| formula | space group | case | method | remark | electron affinity [eV] |
|---|---|---|---|---|---|
| double perovskite Sr2NdSbO6 | - | (001) surface plane, terminated by 2 O, with NdSb beneath, from the bulk band edges | DFT-r2SCAN | 4f levels left out | 1.13 |
| Ba2PtHfO6 | Fm-3m | (111) surface, ending in half a plane of Pt over BaO3, from the bulk band edges | DFT-r2SCAN | - | 2.30 |
| Al3 Cl12 Dy1 | P3_112 | (10-12) surface plane, Cl-terminated, with Cl and 2 Cl beneath, from the bulk band edges | r²SCAN+rVV10 | 4f levels left out | 3.52 |
| Bi3 Nb1 O7 | C222_1 | (001) surface plane, O-terminated, with O and BiNb beneath, from the bulk band edges | DFT-HSE06 | - | 3.25 |
| Al1 In1 Se1 Te3 Zn1 | P1 | (001) surface plane, terminated by half a plane of In, with 2 Te beneath, from the bulk band edges | DFT-HSE06 | - | 3.26 |
| NaAlO2 | Pna21 | (010) surface, ending in O over NaAl, from the bulk band edges | DFT-HSE06 | - | 1.71 |
| Gd3 O24 Y13 | C2 | (21-1) surface plane, terminated by 3 O, with 3 O, 3 O, 3 O and GdY5 beneath, from the bulk band edges | DFT-HSE06 | - | 1.27 |
| Cu2 Se3 Si1 | Cmc2_1 | (010) surface plane, Cu2 Se3 Si1-terminated, with Cu2 Se3 Si1 beneath, from the bulk band edges | DFT-HSE06 | - | 3.99 |
| Cs1 Dy1 Se3 Zn1 | Cmcm | (010) surface plane, Cs-terminated, with 2 Se beneath, from the bulk band edges | DFT-HSE06 | 4f levels left out | 0.65 |
| C14H14Cl2N4Pb | P2/c | (102) surface plane, H-terminated, with H and CH2Cl beneath, from the bulk band edges | r²SCAN+rVV10 | - | 3.58 |
| SrCrP2O7 | P21/c | (011) surface, ending in Sr over half a plane of O, Cr and O, from the bulk band edges | DFT-HSE06 | - | 0.04 |
| Ca1 O2 Zn1 | Pna2_1 | (100) surface plane, CaO-terminated, with Zn beneath, from the bulk band edges | DFT-r2SCAN | - | 1.93 |
| half-Heusler YPdSb | - | (111) surface plane, terminated by half a plane of Y, with Pd beneath, from the bulk band edges | DFT-HSE06 | - | 1.71 |
| chromium antimony triselenide | Pnma | (100) surface plane, Sb-terminated, with Se, Se, Cr and 2 Se beneath, from the bulk band edges | r²SCAN+rVV10 | - | 3.12 |
| disodium tetrasulfide | I-42d | (001) surface plane, Na-terminated, with 2 S and 2 S beneath, from the bulk band edges | DFT-HSE06 | - | 1.94 |
| La2 Mn2 O3 Se2 | I4/mmm | (001) surface plane, terminated by half a plane of Se, with La beneath, from the bulk band edges | DFT-HSE06 | - | 3.43 |